Calculated properties

calcium zinc phosphate (P-1, No. 2) was studied in r2SCAN, where its magnetic moment per atom equals 0.00 μB/atom.